First-principles data

compound; symmetry; system; functional; remark; result
2H-tungsten diselenide; -; H–Ta complex (H(i)–Ta(W)), 2H polytype, at the measured lattice, charge 0, atom: Se with 2 W at 2.54 Å and 1 Ta at 2.55 Å, 2.5 Å from the defect; HSE06 ΔSCF on r²SCAN geometries; such values missed their lab check, which had only other elements; core-level Se 3d binding-energy shift (relative to the perfect crystal) -0.23 eV
reaction CH3OH* → CH3* + OH* on Ru(0001) precovered with 2.9 tmm per nm²; -; 1.02 nm² cell, tmm: trimethylenemethane; harmonic transition-state theory on RPBE//rev-vdW-DF2; "a lower path, on which other bonds change too, may exist; only an estimate, as no saddle converged"; "log10 of the forward rate constant in s⁻¹ (200 °C) -18.2; log10 of the forward rate constant in s⁻¹ (300 °C) -13.2; log10 of the forward rate constant in s⁻¹ (400 °C) -9.6; log10 of the backward rate constant in s⁻¹ (300 °C, per site at unit coverages) -5.0; log10 of the reaction probability per collision from the gas (300 °C, if the layer doesn't block it) -28.8"
bare buckled-dimer Si(100)-p(2×2) + H (6.8 nm⁻²); -; recoil ejection of H from the surface, individual trajectory of hydrogen recoiling perpendicularly outward from the very top of the slab, initial kinetic energy 3.707 eV, 1 H–Si bond to the surface, 0 K, 1.18 nm² cell; r²SCAN molecular dynamics; -; "greatest force pulling the H back 2.88 eV/Å; rise of the H at the greatest force 0.53 Å; angle of its flight from the normal (as the H comes clear) 27 degrees; kinetic energy of its lateral motion (as the H comes clear) 0.05 eV; kinetic energy of the slab (as the H comes clear) 0.03 eV; largest displacement in the slab (as the H comes clear) 0.08 Å"
zircon-type ZrSiO4; -; Y substituting for Zr (Y(Zr)), charge +1, spin 1, about C1 symmetry, nucleus: O with 1 Si at 1.66 Å and 2 Zr at 2.22 to 2.29 Å, 6.87 Å from the atom with the most spin; r²SCAN on HSE06 geometries; -; net spin on the atom (in its Voronoi cell) 0.318 electrons
cubic OsAl; Pm-3m; In solute, element-rich limits at μi = μi(pure element) or where a vacancy formation energy reaches zero, other compounds neglected; r2SCAN; "this method missed its lab check; this route is in doubt"; "equilibrium activation energy of diffusion by Os vacancies, from its most stable site (Os-rich) 4.27 eV; equilibrium activation energy of diffusion by Al vacancies, from its most stable site (Os-rich) 6.60 eV; equilibrium activation energy of diffusion by Os vacancies, from its most stable site (Al-rich) 3.39 eV; equilibrium activation energy of diffusion by Al vacancies, from its most stable site (Al-rich) 9.26 eV"
AlH(MeCp) adsorbed on Al-terminated D023-ZrAl3(110); -; -; rev-vdW-DF2; this method missed its lab check; formation energy (against Al(s), CH4(g) and H2(g)) 4.99 eV
cleavage of the Zr–O bond by aqueous HF2⁻ in the Zr(OH)3-OZr(OH)3 cluster model of ZrO2; -; extra explicit waters: 2, etchant: 1 M, path: new group binds to the metal first; PBE0-D3(BJ)/SMD//B3LYP-D4; "this method missed its lab check; includes the metal's uptake of water; the metal may hold too few waters; forms with a further bridge, which can be much lower, were left out"; "Gibbs energy of the reactant complex relative to the separated reactants (25 °C) -18.6 kJ/mol; Gibbs energy of the first transition state relative to the separated reactants (Zr-F forms, 25 °C) -7.1 kJ/mol; Gibbs energy of the first intermediate relative to the separated reactants (with the bond whole and a new group other than water on the metal, 25 °C) -61.8 kJ/mol; Gibbs energy of the second transition state relative to the separated reactants (Zr-F forms, 25 °C) -48.8 kJ/mol; Gibbs energy of the second intermediate relative to the separated reactants (with the bond whole and a new group other than water on the metal, 25 °C) -106.6 kJ/mol; Gibbs energy of the third transition state relative to the separated reactants (H transfer, 25 °C) -54.4 kJ/mol"
In-Ga-Zn oxide (amorphous, 2:3:1 metal atomic ratio); -; "O atom (bonded to 1 In and 2 Ga; 3.57 Å from the defect) at interstitial H (charge +1; as a hydroxyl; nearest metals Ga at 2.5 Å, In at 2.6 Å, In at 2.8 Å, In at 2.8 Å and In at 3.1 Å)"; HSE06 on r²SCAN geometries; "such values missed their lab check; a learned potential made the glass"; quadrupole coupling C_Q of ¹⁷O 6.19 MHz
first intermediate in the aqueous cleavage of the Si-N bond of SiF2-NH in the ring SiF2NH(SiH2NH)3 (a cluster model of silicon nitride) by H3PO4; -; "3 further explicit waters, etchant at 1 mol/L, associative path; at this point: adduct"; ωB97M-V/SMD//B3LYP-D4; -; "Si-N Wiberg bond order (bond to the leaving group) 0.81; intrinsic atomic orbital charge on the central Si 1.90 e; intrinsic atomic orbital charge on the leaving N -1.18 e; Si-O Wiberg bond order (new bond) 0.50"
interstitially incorporated Be in amorphous Ta50N32O18; -; geometry-optimized from the largest cavities, site average; PBEsol on r²SCAN geometries; "not checked against measurements; a learned potential made the glass"; solution energy (against bulk Be) -0.88 eV
4H-silicon carbide; -; P–C complex (P(Si)–C(Si)), kk configuration on Si sites, total magnetic moment 1 μ_B for q = 0 and 0 μ_B for q = -1; HSE06; one charge is never the lowest (negative U); "mass-weighted displacement ΔQ between the charge states (0/-1) 1.21 amu^½ Å; largest displacement of an atom between the charge states (0/-1) 0.29 Å"
hydroxylated α-Al2O3(0001), with 15.3 bridging OH per nm²; -; gain peak (mostly the C-O stretch of CO bonded to Ru) in the infrared difference spectrum (after less before, reacting groups only, field normal to the surface, 20 cm-1 line width) of the step Ru(chd)(CO)3 → Ru(chd)(CO)2* + CO (chd = 1,3-cyclohexadiene), 1.4 nm² cell; r²SCAN+rVV10; "such values missed their lab check in r2SCAN+rVV10; the product may have lower forms"; harmonic wavenumber 1966 cm-1